Computed values

LiSnS2 (R-3m); r2SCAN meta-GGA; mean atomic volume 19.4 Å³ per atom